With r²SCAN + T-matrix, we obtain for Er on C's site in 4H-SiC (space group P63mc) (4H polytype, quasi-cubic (k) C site, charge +2, 1 unpaired electron, Er relaxed off the site) (remark: not checked against measurements; the defect's scattering is probably a little low; a weak resonance can come from the cell's size; leaves out scattering by the defect's spin or reorientation) a resonant frequency of phonon–defect scattering of 2.2 THz.
Calculations on a Fe substitutional on Si (Fe_Si) in CoSi2 (space group Fm-3m, No. 225) with DFT-PBEsol (remark: not checked against measurements) yield a ΔE_f relative to the most stable Fe site (Co-rich limit set by E_f = 0 for a native defect) of 1.71 eV, a ΔE_f relative to the most stable Fe site (Si-rich limit set by E_f = 0 for a native defect) of 2.35 eV and a formation energy relative to the most stable Fe site, at the midpoint of the chemical potential range of 1.93 eV.
Calculations on an isolated neutral Ba–Hg atom pair (lowest unrestricted SCF solution located) with scalar-relativistic MP2 (remark: unlike r2SCAN's) yield a N↑ − N↓ at 0.6 Å separation of 0.00, a N↑ − N↓ at 2.8 Å separation of 0.00 and a N↑ − N↓ at 3 Å separation of 0.00.
With ωB97M-V//ωB97X-D3(BJ), we obtain for the Zr(CH3)Cl3···Al(CH3)2Cl product complex formed by gas-phase ligand exchange between ZrCl4 and Al(CH3)3 (in the singlet electronic state) (remark: not checked against measurements) an enthalpy change from the free reactants at 298 K of -80.2 kJ mol⁻¹.
With DFT-HSE06, we obtain for the As–C complex (As_Si–C_Si) in alpha-quartz SiO2 (charge 0, spin 1/2, about C1 symmetry, nucleus: O with 1 Si at 1.62 Å and 1 As at 1.73 Å, 1.73 Å from the atom with the most spin, the lower in isotropic coupling's size of 2 such) (remark: this charge is never the stable one) a smallest-magnitude principal value of the ¹⁷O hyperfine tensor of -12.3 MHz, an intermediate-magnitude principal value of the ¹⁷O hyperfine tensor of -12.6 MHz, an oxygen-17 hyperfine interaction tensor eigenvalue farthest from zero of -33.4 MHz and an A_iso^core(¹⁷O) of 4.79 MHz.
With HSE06 on r²SCAN geometries, we obtain for a Zn atom (bonded to 4 O at 1.90 to 2.31 Å) in amorphous multicomponent oxide with In, Ga and Zn cations in a mole ratio of 1:3:2 (non-defective cell, melt-quench realization 3) (remark: such values missed their lab check; a learned potential made the glass) a ⁶⁷Zn quadrupole coupling constant (C_Q) of 49.4 MHz.
Calculations on a (111) superlattice of perovskite SrTiO3 and SrZrO3 (1 and 1 cation planes in turn, stress-free, space group P21/c, pseudocubic axes a ≤ b ≤ c) with DFT-PBEsol (remark: the same calculation in PBEsol on the r2SCAN+rVV10 structure missed its lab check) yield a high-frequency dielectric constant along a of 5.36, a bb component of the electronic dielectric tensor of 5.38 and a high-frequency dielectric constant along c of 5.38.
With LAK on r²SCAN geometries, we obtain for an O atom (neighbours Zn at 1.84 Å (which has 4 O), In at 2.09 Å (5 O), In at 2.14 Å (5 O); 2.79 Å from the defect) at an O vacancy (charge +2; the missing O was bonded to 1 Ga and 3 Zn; nearest metals Zn at 1.8 Å, Ga at 2.0 Å, Zn at 2.8 Å, Zn at 2.8 Å and In at 3.5 Å) in a-InGaZnO4 at a low density of 5.24 g/cm³ (remark: such values missed their lab check; a learned potential made the glass; includes a lasting rearrangement of the glass) a ¹⁷O C_Q of -2.63 MHz and a quadrupole asymmetry parameter η of 0.53.
Calculations on the gas-phase ligand exchange Sc(MeCp)3 + AlH3 → ScH(MeCp)2 + AlH2(MeCp) with collision-limit rate theory on r²SCAN-D4//ωB97X-D3(BJ) (remark: not checked against measurements; no saddle was found, and the real rate may be far lower; the pair may be trapped as a complex) yield an upper bound on log10(k_∞/cm³ molecule⁻¹ s⁻¹) at 100 °C of -9.6, an upper bound on log10(k_∞/cm³ molecule⁻¹ s⁻¹) at 200 °C of -9.4, an upper bound on log10(k_∞/cm³ molecule⁻¹ s⁻¹) at 300 °C of -9.3 and an upper bound on log10(k_∞/cm³ molecule⁻¹ s⁻¹) at 400 °C of -9.3.
With r²SCAN+rVV10, we obtain for anatase TiO2 with 2 Zn for Ti and 2 O vacancies in 8 formula units (lowest arrangement found, stress-free, space group P21, the ideal anatase cell's axes a ≤ b) (remark: not checked against measurements; the anatase cell is probably only metastable; the anatase cell is partly reconstructed) a lattice parameter a of 3.384 Å, a cell parameter along the b axis of 3.845 Å, a unit-cell dimension c of 10.242 Å, a cell volume divided by the number of formula units of 33.31 Å3 and a largest cell-angle deviation Δθ_max from 90° of 1.5 deg.
Calculations on the ligand transfer F* + SiHCl(CH3)2 → Cl* + SiHF(CH3)2, which hands Cl to the added Zr atom (originally bonded to 6 F) on β-ZrF4(100) carrying one extra ZrF4 formula unit (lateral cell area of 1.54 nm²) with r²SCAN+rVV10 yield a bond length of the newly formed Cl–Zr bond in the product state of 2.33 Å.
Calculations on Ge-Si bond breaking by F⁻(aq) in SiGe modeled as a GeH2(SiH3)-SiH3 cluster (reactants plus 3 explicit H2O, etchant conc. 1 M, direct non-adduct route) with r²SCAN-D4/SMD//B3LYP-D4 (remark: this method missed its lab check) yield a reactant-complex free energy at 25 °C, referenced to the free reactants of 35.7 kJ mol⁻¹, a Gibbs energy of the first transition state relative to the separated reactants (Ge-F forms, Ge-O forms and Ge-Si breaks, 25 °C) of 174.2 kJ/mol, an intermediate free energy referenced to the free reactants (bond broken, entering group bonded to the centre, 25 °C) of 165.1 kJ mol⁻¹, a G(TS2) − G(separated reactants) for H transfer at 25 °C of 157.9 kJ mol⁻¹ and a Gibbs energy ΔG of the post-reactive complex relative to the reactants at infinite separation (25 °C) of 61.8 kJ mol⁻¹.
With ωB97M-V//ωB97X-D3(BJ), we obtain for the gas-phase dissociation Ga(allyl)Me⁺ → GaMe + allyl⁺ (remark: not checked against measurements) a reaction energy for dissociation at 0 K of 2.85 eV.
With r²SCAN+rVV10, we obtain for tetragonal (P42/nmc) ZrO2 with Sr on 3.12% of the cation sites and compensating vacancies on 1.56% of the O sites (clamped to the polar phase's (111) plane at 0% biaxial strain, in its own lowest orientation, one quasi-random Zr31SrO63 cell) (remark: this method missed its lab check) an energy difference from the polar Pca2_1 film, E − E_film(Pca2_1) of 18.5 meV per formula unit.
Calculations on the gas-phase ligand exchange SiHCl3 + TiCl4 → SiCl4 + TiHCl3 with transition-state theory with Eckart tunneling on r²SCAN-D4//ωB97X-D3(BJ) (remark: not checked against measurements) yield a log₁₀ of the rate coefficient in cm³ molecule⁻¹ s⁻¹ at 100 °C in the high-pressure limit of -31.9, a log₁₀ of the rate coefficient in cm³ molecule⁻¹ s⁻¹ at 200 °C in the high-pressure limit of -28.3, a log₁₀ of the rate coefficient in cm³ molecule⁻¹ s⁻¹ at 300 °C in the high-pressure limit of -25.9 and a log₁₀ of the rate coefficient in cm³ molecule⁻¹ s⁻¹ at 400 °C in the high-pressure limit of -24.2.
With a collision-limit estimate on ωB97M(2)//PBE0-D3(BJ), we obtain for the gas-phase reaction GaMe2(CF3) → GaMe2 + CF3 (remark: not checked against measurements) a maximum possible log10 k∞ at 200 °C, k∞ in s⁻¹ of -17.9, a maximum possible log10 k∞ at 300 °C, k∞ in s⁻¹ of -11.7 and a maximum possible log10 k∞ at 400 °C, k∞ in s⁻¹ of -7.3.
Calculations on one Bi atom on free-standing pristine monolayer 1T-PtS2 with r²SCAN+rVV10 (remark: this method missed its lab check; may not be converged) yield an E_bind at the most favourable binding site, free-atom reference, positive when bound of 0.68 eV, an E_TS (through-sheet penetration, free atom = 0) of 2.28 eV, a most favourable site energy per Bi atom relative to bulk Bi of 1.87 eV and an E_TS for penetration vs. bulk Bi of 4.82 eV.
With r²SCAN+rVV10 on rescaled rev-vdW-DF2 geometries, we obtain for a single Ni_Si defect in the first atomic layer of Co/Si-terminated CoSi(100) (remark: the same calculation in rev-vdW-DF2 missed its lab check on pure metals; the slab may have a lower magnetic state; magnetic, but relaxed without spin) a ΔE_seg (this site minus the equivalent site at 4.4 Å depth) of 0.19 eV.
Calculations on oxygen vacancy near the GeO2/Ge(001) interface (0.6 Å into the amorphous GeO2 from interface 1, total charge 0, reaction: Ge-Ge + HF → Ge-F + H-Ge) with DFT-HSE06 (remark: one path at one site in one model; the bonds that change differ from those named; may include a change elsewhere in the stack; not checked against measurements) yield an E_IS − E(site⁰) − E(HF, gas) of -0.16 eV and a saddle-point energy relative to the neutral site and HF at infinite separation of 0.84 eV.
Calculations on the gas-phase dissociation SeBr(NH2) → Se(NH2) + Br with ωB97M-V//ωB97X-D3(BJ) (remark: not checked against measurements) yield a bond dissociation energy (BDE) at 0 K of 1.99 eV.
With optB88-vdW//rev-vdW-DF2, we obtain for CCHC adsorbed on the TiSi2 (131) facet terminated by silicon and titanium (C54 structure, a axis shortest, c axis longest) (remark: the same calculation in rev-vdW-DF2 missed its lab check) an E_form using CH4 gas and H2 gas as references of 3.50 eV.
Calculations on the gas-phase dissociative ionization e⁻ + CHFClI → CHFI + Cl⁺ + 2 e⁻ with CCSD(T)//ωB97X-D3(BJ) yield a thermochemical threshold E_th(0 K) of 16.29 eV.
With ωB97M(2)//PBE0-D3(BJ), we obtain for the gas-phase reaction [InMe2Cl]2 → 2 InMe2Cl a dissociation enthalpy ΔH at 298 K of 136.1 kJ mol⁻¹.
With transition-state theory on rev-vdW-DF2//r²SCAN+rVV10, we obtain for the etch step H2O2(g) → H2O (near the surface, with no covalent bond to it) + O (on the site's own Si and its neighbour Si), with the surface's Si-Si (the named bond) parted (the first reaction of H2O2 near the Si-Si dimer bond of (*Ge)(*Si)(*SiH)SiH; Ge in place of one of the site's Si neighbours) on Si(100)-(2×1), with one H on each dimer atom (1.18 nm² cell) (remark: r2SCAN+rVV10 missed its lab check on barriers; another bond may react more easily) a log10 of the rate in s⁻¹ at which a free site reacts over the barrier with the gas at 1 Torr, 25 °C of -3.8, a log10 of the rate in s⁻¹ at which a free site reacts over the barrier with the gas at 1 Torr, 250 °C of -1.1, a log10 of the rate in s⁻¹ at which a free site reacts over the barrier with the gas at 1 Torr, 600 °C of 0.6, a log10 of the rate constant (s⁻¹) from the adsorbed state at 25 °C of 3.1 and a log10 of the rate constant (s⁻¹) from the adsorbed state at 250 °C of 6.9.